Simulation summary

Be2F8LiNa3 in P21/c, no. 14 was studied in r²SCAN, where its crystallographic density Dx equals 2.77 g/cm³, its formation energy ΔEcp relative to the most competing phases equals 6 meV per atom and its crystal binding energy relative to isolated atoms equals 4.66 eV per atom.